Simulation summary

Compound  Symmetry  Method  Result
Ca3Al2TiSi3O13F2  P-1  HSE06 hybrid DFT  calculated VBM–CBM gap 4.9 eV
ordered W₀.₅Mo₀.₅O₂  P2/c, monoclinic  r2SCAN+U  ΔE_f -2.0 eV atom⁻¹